r2SCAN+U run on AgZnCrF6 (space group P-31c, #163), calculated at 300 K finished: a-axis lattice thermal conductivity = 2.0 W/mK, lattice contribution to the b-axis thermal conductivity = 2.0 W/mK, lattice thermal conductivity κ_l in the c direction = 0.99 W/mK
r²SCAN run on lithium zinc orthogermanate (Li2ZnGeO4) (space group Pmn2_1, #31), calculated at 600 K finished: a-axis lattice thermal conductivity = 10 W/mK, lattice contribution to the b-axis thermal conductivity = 4.9 W/mK, lattice thermal conductivity κ_l in the c direction = 7.6 W/mK